Simulation summary

gas-phase dissociation Ge(CH2SiMe3)Cl3 → Ge(CH2SiMe3)Cl2 + Cl | ωB97M-V//ωB97X-D3(BJ) (remark: not checked against measurements) | bond strength (BDE, 0 K): 3.99 eV